Simulation summary

crystal; space group; theory; remark; magnetic moment per atom [μB/atom]; measured
KLi5P2; R-3m; r²SCAN; -; 0.0; -
CdGeP2 (cadmium germanium phosphide); No. 33; r2SCAN+D4; -; 0.0; -
frankdicksonite (barium fluoride); -; r2SCAN+rVV10; -; 0.0; -
Ti5GeAs2; No. 63; r²SCAN; the magnetic order is undecided; 0.1; -
RbMg8Se8Br; No. 38; r2SCANh; -; 0.0; -
UCo2Be2 intermetallic; No. 139; PBE; -; 0.3; -
FeSe2 (iron diselenide); No. 205; r²SCAN; -; 0.0; -
fluorite-type europium dichloride; -; r²SCAN; -; 2.3; -
thallium iron chloride TlFeCl4; No. 88; PBE; -; 0.0; -
ScCrS2; P-3m1; r²SCAN; -; 0.0; -
MgMn2O4 (magnesium manganite); No. 6; r2SCAN+U; -; 0.0; MgMn2O4 (phase not stated): saturation moment per atom = 0.029 μB (4.2 K, approximate)
Ta2CoBe3 intermetallic; No. 194; r²SCAN; -; 0.0; -
PdV4S8; I-4m2; r²SCAN; -; 0.5; -
MgAu6Sb; P4/mmm; r²SCAN; -; 0.0; -
CsRaBiThO6; No. 216; r²SCAN; -; 0.0; -
scandium iron telluride Sc6FeTe2; No. 189; r²SCAN; -; 0.2; -
Cs2PtI6 (cesium hexaiodoplatinate); No. 225; rev-vdW-DF2; -; 0.0; -
sodium manganese oxide Na4Mn2O5; No. 70; r²SCAN; -; 0.0; -
NiSeO3 (nickel selenite); No. 62; r2SCAN+U; -; 0.0; -
4H-barium manganite; No. 194; r2SCAN+U+rVV10; -; 0.0; -
HfSeS; No. 166; r2SCAN+rVV10; -; 0.0; -
PmRhIn5; P4/mmm; r²SCAN; 4f moments left out; 0.0; -
PtSiS; No. 7; r2SCANh; -; 0.0; -
NaGd(CN2)2; No. 166; r²SCAN; -; 0.0; -
lanthanum samarium niobium oxide LaSm2Nb3O12; No. 141; r²SCAN; 4f moments left out; 0.0; -
K3AsS4; Pnma; r2SCAN+rVV10; -; 0.0; -
NdSbTe; No. 129; PBEsol; 4f moments left out; 0.0; -
europium rhenium hydride Eu2ReH7; No. 42; r²SCAN; -; 1.4; -
nickel iron vanadium oxide NiFe2VO6; No. 4; r²SCAN; -; 0.0; -
thallium tungsten chloride Tl2WCl6; No. 128; r2SCAN+U+rVV10; -; 0.0; -
nickel cobalt selenide Ni5Co4Se8; No. 216; PBE; -; 0.0; -
bismuth uranium tantalum oxide BiUTaO6; No. 2; PBEsol; -; 0.2; -